In the lab, CoSi (P213) shows a formation enthalpy of -100.4 kJ/mol, or -0.5203 eV/atom (298 K). With SCAN, we obtain for B20 CoSi [P2₁3, cubic] (remark: doubtful: it includes the strain energy of another functional's geometry) an energy of formation of -0.54 eV per atom.